Computed values

Task: estimate the GGA-PBEsol result for Zr5Ru4Cu (P4/mmm).
Answer: density of states within about 0.2 eV of the Fermi level 0.483 states/eV per atom, shear modulus (Hill average) 73.39 GPa, Young's modulus (Hill average) 193.8 GPa, elastic constant C11 316.8 GPa, elastic constant C12 119.1 GPa and elastic constant C13 119.5 GPa

Task: estimate the PET-MAD-S 1.6 (machine-learned potential) result for Al7P4As3 (R3, No. 146).
Answer: elastic constant C44 38.89 GPa, highest zone-centre vibration of the computed cell 422.1 cm⁻¹, Poisson's ratio (Hill average) 0.251, Vickers hardness (empirical estimate) 6.640 GPa, longitudinal speed of sound in a polycrystal 6.680 km/s and transverse speed of sound in a polycrystal 3.852 km/s

Task: estimate the SevenNet-0 (machine-learned potential) result for a vanadium atom occupying a Ta lattice site (4-fold site) in Ta2W2S7Te (P1, No. 1) (1 out of 4) (remark: doubtful: it includes the strain energy of another functional's geometry).
Answer: substitution energy 0.25 eV

Task: estimate the MACE-MPA-0 (machine-learned potential) result for Mn substituting for Cr in HfWCr4 (F-43m) (1 in 16).
Answer: substitution energy -0.20 eV

Q: What does r²SCAN give for Mg3ZrTa2Zn3Sn3 (P-1, No. 2)?
A: The bulk modulus is 97 GPa.

Task: estimate the r²SCAN result for Bi substituting for Sn in La6Sn2NO (Fm-3m) (1 in 8).
Answer: lattice constant a 10.17 Å, mean distance from the doped site to its 12 nearest neighbours 3.625 Å and change in volume per atom 0.125 %

Q: What does rev-vdW-DF2 give for the (001) surface of Hf6CuZn5 (Immm) (20.7 Å film) (remark: doubtful: it includes the strain energy of another functional's geometry)?
A: The surface energy is 1.99 J/m².

Task: estimate the PET-OMat-S (machine-learned potential) result for Ta3NbAs4Se4 (C2, No. 5).
Answer: elastic Debye temperature 318.5 K